Computed values

DFT (r2SCAN) predicts that Al₂GeY₂ (#63) has a reflectivity (450 nm) of 46 %, a reflectivity (550 nm) of 47 %, a reflectivity (633 nm) of 45 % and a reflectivity (650 nm) of 44 %.

DFT (r2SCAN) gives the 193Ir Mössbauer spectrum of VW2Ir9 (P4/mmm) an average Mössbauer isomer shift (IS) referenced to iridium metal of 0.47 mm/s.

DFT (r2SCAN) predicts that CoMoNi₂ (#63) has a 44 component of the elastic stiffness tensor in Voigt notation of 97.7 GPa, a 55 component of the elastic stiffness tensor in Voigt notation of 69.2 GPa and a 66 component of the elastic stiffness tensor in Voigt notation of 79.1 GPa.

DFT (r2SCAN) predicts that Zr10Al6O (P-31m) has a bulk elastic modulus of 107 GPa.

hybrid DFT (HSE06) gives C₇H₁₆N₂O₉ (#18) a calculated direct gap E_g^dir of 5.32 eV and a calculated band gap including spin-orbit coupling of 5.15 eV.

DFT (r2SCAN) predicts that AuCaZn₂ (#63) has a L* of 90, an a* of -2, a b* of 3 and a chroma C* of 4.

DFT (r2SCAN) gives Cu₃F₃O₄P (#146) a minimum P–O interatomic distance of 1.54 Å and a minimum Cu–F interatomic distance of 1.85 Å.

DFT (r2SCAN) gives HfSi₂Zr₂ (#127) a Si–Si nearest-neighbor distance of 2.46 Å, a minimum Zr–Si interatomic distance of 2.75 Å and a minimum Hf–Si interatomic distance of 2.80 Å.

DFT (r2SCAN) predicts that tau-manganese aluminum (#123) has a hyperbolic spectral bandwidth Δ(ħω) of 0.00 eV and a mean imaginary part of the interband dielectric function from 800 to 2500 nm of 34.

r²SCAN shifted to the HSE06 gap predicts that K₂O₇Tl₄ (#162) has a calculated E_onset − E_g of 0.21 eV, a direct absorption edge (α = 10 μm⁻¹) of 2.28 eV, a direct absorption coefficient at 589 nm of 8.9 per μm and an ideal solar cell efficiency η (thickness L = 0.5 μm, direct absorption) of 26.8 %.

r²SCAN+U predicts that orthorhombic perovskite NdO₃Ti has a 44 component of the elastic stiffness tensor in Voigt notation of 74.2 GPa, a 55 component of the elastic stiffness tensor in Voigt notation of 75.1 GPa and a 66 component of the elastic stiffness tensor in Voigt notation of 87.1 GPa.

DFT (r2SCAN) predicts that Hf2PdSi2 (P4/mbm) has an electric field gradient (EFG) V_zz at hafnium nuclei of -11.9 ×10²¹ V/m², an EFG asymmetry parameter η at the Hf site of 0.46, a magnitude of C_Q(Hf) of 966 MHz, a highest nuclear quadrupole resonance frequency of hafnium of 203 MHz, an electric field gradient (EFG) V_zz at palladium nuclei of -4.34 ×10²¹ V/m² and an EFG asymmetry parameter η at the Pd site of 0.00.

DFT (r2SCAN) predicts that AuCo₄Hf (#216) has an ε_1 at 633 nm of -3.2 and an Im(ε) at 633 nm of 18.

DFT (r2SCAN) gives BaRbS₄V (#11) a r²SCAN bandgap excluding SOC of 1.78 eV.

r²SCAN+U+rVV10 gives CuAsF5 (C2/c) a minimum As–F interatomic distance of 1.75 Å and a minimum Cu–F interatomic distance of 1.87 Å.

DFT (r2SCAN) gives Ag₃GaZn (#12) a wavelength of the reflectance dip of 700 nm and a dip reflectivity R_dip of 68 %.

DFT (r2SCAN) gives Ti2VIn (P4/mmm) a ρ × λ (worst axis) of 75.5 ×10⁻¹⁶ Ω m².

r²SCAN+U+rVV10 predicts that Cl₂CrO₂V (#25) has an average QTAIM atomic volume of Cr of 8.3 Å^3, an average QTAIM atomic volume of V of 8.4 Å^3, an average QTAIM atomic volume of O of 12.0 Å^3 and an average QTAIM atomic volume of Cl of 28.0 Å^3.

r²SCAN+rVV10 predicts that indium oxyfluoride (#59) has a ΔE_f of -2.3 eV atom⁻¹.

DFT (r2SCAN) predicts that GaNiTi (#194) has a volume scaling exponent of the magnetic moment of 1.86 and a modulus of hydrostatic compression of 150 GPa.

DFT (r2SCAN) predicts that Sr2Zn6Si3 (P-62m) has a 4d-projected local density of states at the Fermi level per eV per strontium atom of 0.42, a 3d-projected local density of states at the Fermi level per eV per zinc atom of 0.006 and a 3p-projected local density of states at the Fermi level per eV per silicon atom of 0.15.

DFT (r2SCAN) predicts that Ag₃AuSr₆ (#11) has an average QTAIM atomic volume of Sr of 28.0 Å^3, an average QTAIM atomic volume of Ag of 50.6 Å^3 and an average QTAIM atomic volume of Au of 47.1 Å^3.

hybrid DFT (HSE06) predicts that Cs₃NbOS₃ (#160) has a calculated energy gap of 3.7 eV.

DFT (r2SCAN) predicts that RhTi₃ (#63) has a ħω_p of 2.88 eV, a root-mean-square Fermi velocity of 2.75 ×10⁵ m/s, an electrical resistivity times electron MFP of 18.7 ×10⁻¹⁶ Ω m², an ω_p,min of 2.76 eV, a plasma frequency along the direction where it is highest of 3.11 eV and a resistivity–mean free path product along the best axis of 15.1 ×10⁻¹⁶ Ω m².